First-principles data

When the etch step (*Si)2(*SiH)SiH + H2O(g) + H2O(g) → (*Si)(*SiH)SiH(OH) + *SiH + H2O(g) (H2O breaking the Si-Si back bond, with a second H2O as the proton's relay) on dimer-reconstructed Si(100)-(2×1) surface with each dimer atom capped by one H (1.18 nm² cell) is calculated with r2SCAN+rVV10 (remark: not checked against measurements), the total adsorption energy of both molecules before reaction, negative if bound is -0.66 eV, the reaction energy from the separated reactants to the separated products is -0.06 eV, the energy of the adsorbed product state with respect to the separated reactants is -0.47 eV and the desorption energy of the gaseous reaction product is 0.40 eV.
When Sc in place of Ga paired with Sc in place of Ga at the 180° domain wall on (21-30) in wurtzite GaN (an IDB* with a kink every 2½ cells, whose step moves those kinks, charge 0, defect at (0.333, 0.667, 0) and (-0.333, 0.333, -0.5) of the non-polar parent's cell, one defect per 87 Å² of wall) is calculated with HSE06 on r2SCAN+rVV10 geometries (remark: not checked against measurements), the E_a for domain-wall motion past the defect (overall, easy direction) is 1.384 eV, the overall migration barrier of the domain wall past the defect in the harder direction is 1.389 eV and the DW migration barrier, defect-free, same wall area is 1.137 eV.
When an O atom (bonded to 2 Si at 1.67 to 1.73 Å and 1 In at 2.26 Å; 5.1 Å from the defect's centre; 1.8 Å into the amorphous SiO2 from the interface) at an O vacancy (charge 0; 0.4 Å into the amorphous SiO2 from the interface) in a stack of amorphous InGaZnO4 capped with amorphous SiO2 (model no. 2) is calculated with HSE06 ΔSCF (remark: atoms' shifts narrowly missed their lab check; one small model of the interface; includes a wider rearrangement of the stack; includes this model's interface dipole), the O 1s core-level shift with respect to the mean binding energy in the interior of a-InGaZnO4 without the defect is 2.34 eV.
We ran harmonic transition-state theory on optB88-vdW//rev-vdW-DF2 on the surface reaction CH3NHC* → CH3NC* + H* on the Si-terminated MnP-type RhSi(011) surface (axes b < a < c) (remark: the same calculation in rev-vdW-DF2 missed its lab check on barriers) and found that its base-10 logarithm of the forward reaction rate constant in s⁻¹ at 200 °C is 3.9, its base-10 logarithm of the forward reaction rate constant in s⁻¹ at 300 °C is 5.6, its base-10 logarithm of the forward reaction rate constant in s⁻¹ at 400 °C is 6.7 and its log10 of the reverse rate constant in s⁻¹ at 300 °C, per site at unit coverages is 3.4.
We ran DFT (r2SCAN) on a Zn atom (neighbours O at 1.91, 1.91 and 2.06 Å; H at 1.64 Å; nearest metal Ga at 3.01 Å; 1.64 Å from the defect) at an O vacancy holding one H (charge -1; as H on metal; the missing O was bonded to 3 In and 1 Zn; nearest metals Ga at 1.7 Å, In at 1.7 Å, In at 2.5 Å, In at 2.9 Å and Zn at 3.2 Å) in amorphous In-Ga-Zn oxide (In:Ga:Zn = 4:1:1) (remark: not checked against measurements; a learned potential made the glass; metals trap two of the electrons, and in HSE06 such forms are almost never as stable as charge +1; without the cell's charged background, about 0.2 eV higher per unit of positive charge; with the core hole its sign may differ) and found that its initial-state Zn 1s core-level binding energy shift relative to the Zn average in the defect-free film is 0.04 eV and its initial-state Zn 1s core-level binding energy shift relative to the same atom in the defect-free structure is 0.43 eV.
When an O atom (bonded to 2 In and 2 Zn; 3.44 Å from the defect) at an O vacancy (charge 0; the missing O was bonded to 1 In, 1 Ga and 1 Zn; nearest metals In at 1.4 Å, Zn at 1.9 Å, Zn at 2.7 Å, Ga at 3.1 Å and In at 3.4 Å) in non-crystalline In–Ga–Zn oxide with [In]:[Ga]:[Zn] = 4:2:3 is calculated with HSE06 on r2SCAN geometries (remark: such values missed their lab check; a learned potential made the glass), the ¹⁷O quadrupole coupling C_Q (eQV_zz/h) is 1.42 MHz.
When a pair of neutral Ca and Os atoms in vacuum (lowest electronic state found, relative to the separate atoms) is calculated with scalar-relativistic Hartree-Fock (remark: not checked against measurements; lacks spin-orbit coupling, which matters here), the pair interaction energy at an interatomic distance of 1.6 Å is 11.38 eV, the pair interaction energy at an interatomic distance of 1.8 Å is 5.914 eV, the pair interaction energy at an interatomic distance of 2 Å is 3.417 eV and the pair interaction energy at an interatomic distance of 2.2 Å is 1.701 eV.
We ran DFT-PBEsol on L12 ScIr3 (remark: not checked against measurements) and found that its ρ₀λ product (constant mean free path approximation) is 6.01 ×10⁻¹⁶ Ω m².
When an In atom (bonded to 5 O; 3.36 Å from the defect) at an O vacancy holding two H (charge 0; as two H on metals; the missing O was bonded to 1 In and 3 Zn; nearest metals Zn at 1.9 Å, Zn at 2.1 Å, Zn at 2.2 Å, In at 2.3 Å and Zn at 3.0 Å) in amorphous ternary oxide containing indium and zinc in a mole ratio of 1 to 3 is calculated with DFT (r2SCAN) (remark: such values missed their lab check, which had only other elements; a learned potential made the glass), the ¹¹⁵In nuclear quadrupole coupling constant (C_Q) is 137 MHz and the EFG asymmetry parameter η is 0.59.
We ran transition-state theory on optB88-vdW//r2SCAN+rVV10 on the reaction O-H* + MoCl5 → O-MoCl4* + HCl at a full inhibitor layer of bis(dimethylamino)dimethylsilane (bound by SiMe2(NMe2)2 + H* → SiC4H12N* + C2H7N; 2.1 per nm²) on amorphous SiO2 with 4.1 OH/nm² (1.45 nm² cell, gas at 10 Pa) (remark: not checked against measurements; one patch of a glass that a learned potential made; the slab has a lower form; with estimated vibrations) and found that its Arrhenius activation energy for reaction from the adsorbed state (400 °C) is 1.17 eV, its log10(k/s⁻¹) from the adsorbed state at 400 °C is 4.5, its common logarithm of the rate coefficient for the reverse process (per second) at 400 °C is 10.3 and its base-10 logarithm of the reactive sticking coefficient, 400 °C is -6.3.
When the homogeneous gas-phase silylation step IrCl(CO)3 + Si2H6 → Ir(SiH3)(CO)3 + SiH3Cl is calculated with r2SCAN-D4 on a saddle from the learned potential OrbMol-v2 (remark: not checked against measurements; DFT didn't confirm this saddle), the singlet TS electronic energy with respect to the isolated reactants is 39.1 kJ/mol.
We ran r2SCAN+rVV10//rev-vdW-DF2 on the decomposition of surface-bound Mo((CH3)3CN)(N(CH3)2) to adsorbed Mo(N(CH3)2) and (CH3)3CN fragments on the molybdenum (321) surface (remark: this method puts whole depositions too far uphill; a ligand is bound by another atom than usual) and found that its ΔE_rxn (species adsorbed separately) is 0.13 eV.
We ran DFT (LDA) on calcium- and titanium-codoped wurtzite GaN, with 8.33% and 8.33% of cation sites occupied, respectively ((0001) film at -2% biaxial strain, one quasi-random Ga40Ca4Ti4N48 cell) (remark: not checked against measurements) and found that its kt² is 1.9 %.
We ran PBE0-D3(BJ)/SMD//B3LYP-D4 on hydrolytic cleavage of the silicon–oxygen bond of the SiO2 model compound Si(OSiH3)3-OH by H2O in an aqueous medium (3 further explicit waters, in pure water, associative path) (remark: this method missed its lab check; in ωB97M-V/SMD it lies below a neighboring minimum, so is no barrier from that side) and found that its Gibbs energy of activation Δ‡G for TS1 measured from the isolated reactants (formation of the Si-O bond, 25 °C) is 61.7 kJ/mol, its G(TS2) − G(separated reactants) for H transfer at 25 °C is 75.1 kJ/mol, its Gibbs free energy of TS3 (H transfer) relative to the separated reactants at 25 °C is 73.2 kJ/mol and its Gibbs free energy change at 25 °C on going from the separated reactants to transition state 4 (breaking of the Si-O bond) is 54.8 kJ/mol.
When an unsupported 1.1-nm-thick nanosheet with (100) faces, made of cobalt monosilicide (CoSi) (P213, #198) (20 atomic layers, both faces Co/Si-terminated and cut 0.87 Å above the next Co/Si layer, 300 K, current along the less conductive in-plane <100> axis) is calculated with DFT (r2SCAN) (remark: not checked against measurements; magnetic here, unlike the bulk, perhaps spuriously; functionals differ widely on its moments), the width-normalized ballistic conductance is 2.32 G₀/nm, the Sharvin conductance per unit cross section G_Sh/A is 0.164 ×10¹⁵ S/m², the area-normalized ballistic conductance relative to bulk is 2.50, the conductivity ratio σ/σ_bulk assuming equal, constant relaxation times is 2.68 and the majority-spin fraction of the ballistic conductance is 53 %.
We ran ωB97M-V/SMD//B3LYP-D4 on Int2 (Si(GeH3)2(OH)-GeH3 + HF, Si–Ge cleavage, SiGe cluster model, aq.) (3 further explicit waters, etchant at 1 mol/L, associative path; at this point: with the bond broken and a new group on the center) and found that its charge of the central Si in Knizia's intrinsic atomic orbital scheme is 1.17 e, its partial charge on the leaving germanium from intrinsic atomic orbital analysis is -0.33 e and its Wiberg bond index of the newly formed Si–F bond is 0.60.
We ran transition-state theory on optB88-vdW//r2SCAN+rVV10 on the reaction N-H* + HfCl4 → N-HfCl3* + HCl at a full inhibitor layer of hexafluoroacetylacetone (enol) (bound by Hhfac + NH2* → C5HO2F6* + NH3; 1.7 per nm²), less one molecule per cell, on a-Si3N4 surface bearing 4.3 NH2 groups and 4.3 NH groups per nm² (1.16 nm² cell, gas at 10 Pa) (remark: not checked against measurements; an unconfirmed saddle; its edge-sharing tetrahedra may be unusually reactive; one patch of a glass that a learned potential made; the slab has a lower form; with estimated vibrations) and found that its log10(r_net / s⁻¹) per site at 150 °C, competing reactions neglected is -3.1, its log10(r_net / s⁻¹) per site at 250 °C, competing reactions neglected is 0.2 and its log10(r_net / s⁻¹) per site at 350 °C, competing reactions neglected is 2.3.
We ran PW6B95-D3(BJ)//ωB97X-D3(BJ) on the gas-phase oxygen transfer Ir(MeCp) + N2O → IrO(MeCp) + N2 (remark: the same calculation in ωB97M-V missed its lab check on transition metals' reaction enthalpies; strong spin-orbit coupling is left out) and found that its Δ_rH(298 K) is -469.5 kJ/mol.
When the gas-phase dissociative ionization e⁻ + SnMe2(vinyl) → SnMe(vinyl)⁺ + CH3 + 2 e⁻ is calculated with PBE0-D3(BJ)//ωB97X-D3(BJ) (remark: not checked against measurements), the 0 K thermochemical threshold energy is 9.21 eV.
We ran DD-PBE0 on HSE06 geometries on S_O in monoclinic hafnium oxide (charge +1, spin 1/2, on the O site with 3 Hf at a mean 2.08 Å, about C1 symmetry, nucleus: O with 4 Hf at 2.13 to 2.29 Å, 2.92 Å from the atom with the most spin) (remark: this charge is never the stable one) and found that its a_iso(¹⁷O) is -6.29 MHz, its ¹⁷O anisotropic HFCC A_aniso (A∥ = A_iso + 2A_aniso) is -2.41 MHz, its e²qQ/h for ¹⁷O is -0.90 MHz and its atomic spin population (Voronoi partitioning) is 0.014 electrons.
We ran RPBE//rev-vdW-DF2 on AlH3Cl_ads → AlH3_ads + Cl_ads on aluminum-terminated theta-phase CuAl2(001) (remark: this method puts whole depositions too far uphill) and found that its ΔE_rxn (species adsorbed separately) is 0.02 eV.
We ran PBE0-D3(BJ)//ωB97X-D3(BJ) on dissociative electron ionisation of an isolated InCl(OH) molecule giving neutral In(OH), Cl⁺ and 2 outgoing electrons (remark: not checked against measurements) and found that its 0 K thermochemical threshold energy is 15.05 eV.
We ran LAK on r2SCAN geometries on an In atom (neighbours O at 2.01, 2.04, 2.12, 2.23 and 2.31 Å; nearest metal In at 3.27 Å; 2.28 Å from the defect) at an O vacancy (charge +1; the missing O was bonded to 3 In; nearest metals In at 2.0 Å, In at 2.1 Å, In at 2.3 Å, In at 3.3 Å and Ga at 3.6 Å) in non-crystalline In–Ga–Zn oxide with [In]:[Ga]:[Zn] = 3:1:1 (remark: not checked against measurements; a learned potential made the glass; it may ionize in a larger cell; the isotropic part lacks core polarization; this form is never the stable one in HSE06) and found that its isotropic hyperfine interaction with the indium-115 nucleus is 126 MHz, its principal hyperfine parameter A_ii of ¹¹⁵In (smallest in magnitude) is 120 MHz, its middle eigenvalue of the In-115 hyperfine matrix (ordered by magnitude) is 122 MHz and its principal hyperfine parameter A_ii of ¹¹⁵In (largest in magnitude) is 135 MHz.
We ran binary-encounter-Bethe (BEB) theory on Hartree-Fock orbitals with an ωB97M-V threshold on gaseous MnF4 (name: manganese tetrafluoride) (remark: not checked against measurements; its ionization threshold is unsure; Hartree-Fock's electronic state may differ from DFT's) and found that its total electron ionization (EI) cross-section maximum is 6.23 Å² and its electron ionization (EI) cross-section peak energy is 132 eV.
We ran r2SCAN+rVV10 on an isolated slab of 4 cation layers cut parallel to the (-201) plane of β-Ga2O3 (space group C2/m) (indexed on a 12.2 × 3.0 × 5.8 Å cell, bare) (remark: not checked against measurements; the film left that phase as it relaxed, and what it became depends on the search) and found that its slab energy in excess of the bulk crystal divided by the total area of both surfaces is 1.311 J/m2, its energy relative to the bulk β (C2/m) phase is 458.7 meV per cation and its magnitude of the vacuum potential step across the slab is 0.00 eV.
When the reaction TiF2* → TiF* + F* on Si-terminated C54-TiSi2(111) is calculated with rev-vdW-DF2 (remark: this method missed its lab check), the forward activation barrier from the adsorbed reactant is 0.35 eV.
When Mo3CoB3 (Cmcm, #63) (r2SCAN structure, axes a < b < c) is calculated with r2SCAN + SOC, the average Fermi velocity is 3.03 ×10⁵ m/s.
We ran DFT (r2SCAN) on Ir_W in a-W50Si20N30 (mean over sites) (remark: a learned potential made the glass) and found that its QTAIM charge of Ir is -0.60 e, its atoms-in-molecules (AIM) volume of Ir is 18.5 Å^3, its Ir magnetic moment is 0.0 μB and its shortest Ir–X distance (X = any atom) is 2.04 Å.
When boron-doped zinc blende Al0.75Sc0.25N, 2.08 at.% on the cation sublattice (stress-free, one quasi-random Al35Sc12BN48 cell) is calculated with DFT-PBEsol (remark: not checked against measurements), the energy referenced to the wurtzite polymorph is 90.8 meV per formula unit.
When Si_Te in 2H-molybdenum ditelluride (P63/mmc, #194) is calculated with hybrid DFT (HSE06) (remark: a lower state may be missing), the minimum stable charge state is -1 e.
When the fourth transition state in the aqueous cleavage of the Si-N bond of SiF3-N(SiH3)2 (a cluster model of silicon nitride) by F⁻ with NH4⁺ (3 further explicit waters, etchant at 1 mol/L, its parts already together, associative path; at this point: 2 H transfers) is calculated with B3LYP-D4/C-PCM, the Si–N distance to the leaving group is 2.039 Å and the abs(ν_imag) is 787 cm^-1.
When Va_O in hexagonal lanthanum oxide (P-3m1, #164) (charge -2, spin 1, on the O site with 4 La at a mean 2.39 Å, about C3v symmetry, nucleus: O with 6 La at 2.64 to 2.84 Å, 5.19 Å from the atom with the most spin, mean of 3 alike) is calculated with r2SCAN on HSE06 geometries, the e²qQ/h for ¹⁷O is 0.56 MHz and the atomic spin population (Voronoi partitioning) is -0.009 electrons.